Within PBEsol, VS2 (#164) (in the SnS2 lattice) is found to have a calculated E_gap of 0.0 eV. Within EAM (force field), AuCu2 (#164) (-1% uniaxial strain parallel to [0001]) (remark: without LO-TO splitting) is found to have an ω_max(Γ) of 264 1/cm. Within PBE, ordered In0.5Al0.5Sb (#115) (biaxially strained by +2% in the (110) plane, cell otherwise fixed) (remark: doubtful: the gap is so narrow that the bands may be inverted) is found to have a hole conductivity effective mass (directional harmonic mean) of 0.044 m0. An isolated sheet of MoReS4 (+3% in-plane biaxial strain) was studied in r²SCAN+SOC, where its E_vac − EF equals 4.6 eV.